r²SCAN+rVV10 on rev-vdW-DF2 geometries gives an ordered monolayer of the carboxylic acid C7H6O2 (R-COOH → RCOO* + ½ H2, R = phenyl) on adsorbate-free Ag(111) surface (3.97 molecules per nm², 2 per cell) (remark: not checked against measurements) a ΔE$_{rxn}$ per molecule (vs uncoated surface + gas, negative if favourable) of -0.81 eV and a Φ$_{bare}$ of 4.53 eV.
r²SCAN+rVV10 on rev-vdW-DF2 geometries predicts that an ordered monolayer of the alcohol C10H5F17O (R-OH → RO* + H*, R = 1H,1H,2H,2H-perfluorodecyl, H* on a surface anion) on TiO$_{2}$(101) (anatase, clean surface) (2.07 molecules per nm², 2 per cell) (remark: not checked against measurements) has a ΔE$_{rxn}$ per molecule (vs uncoated surface + gas, negative if favourable) of -1.84 eV.